Calculated properties

r2SCAN+U predicts that CaFe3O6 (No. 148) has an enthalpy of formation of -1.86 eV atom⁻¹.
r2SCAN meta-GGA gives EuCdSn (No. 186) an enthalpy of formation of -0.65 eV atom⁻¹.
r2SCAN+rVV10 predicts that Ba3H4Cl (No. 146) has an enthalpy of formation of -1.07 eV atom⁻¹.
r2SCAN+U gives SrCrO3 (P3121) an enthalpy of formation of -2.63 eV atom⁻¹.
DFT (PBE) gives NaMnO2 (sodium manganese dioxide) (No. 88) an enthalpy of formation of -1.66 eV atom⁻¹.
r2SCAN meta-GGA predicts that MoOs2B (P-6m2) has an enthalpy of formation of -0.10 eV atom⁻¹.
r2SCAN+rVV10 gives AgAuBr2 (No. 111) an enthalpy of formation of -0.25 eV atom⁻¹.
DFT (PBE) predicts that RbMgSb (P4/nmm) has an enthalpy of formation of -0.58 eV atom⁻¹.
HSE06 hybrid DFT gives MgAl2O(BO3)2 (No. 148) an enthalpy of formation of -2.87 eV atom⁻¹.
r2SCAN+U predicts that Fe2VO5 (No. 36) has an enthalpy of formation of -1.94 eV atom⁻¹.
r2SCAN+D4 predicts that BiCdO3 (No. 146) has an enthalpy of formation of -1.22 eV atom⁻¹.
r2SCAN+U predicts that CeScPaO6 (No. 44) has an enthalpy of formation of -3.89 eV atom⁻¹.
r2SCAN+D4 predicts that Hg3AlI4 (No. 2) has an enthalpy of formation of -0.44 eV atom⁻¹.
r2SCAN+U+rVV10 predicts that Sr3MnTa2O9 (No. 164) has an enthalpy of formation of -3.23 eV atom⁻¹.
r2SCAN meta-GGA gives Cs2TiI6 (cesium titanium iodide) (No. 225) an enthalpy of formation of -1.33 eV atom⁻¹.
HSE06 hybrid DFT gives LiI (P63mc) an enthalpy of formation of -1.37 eV atom⁻¹. As measured, LiI (Fm-3m) has a formation enthalpy of -64.8 kcal/mol (single crystal, 298 K).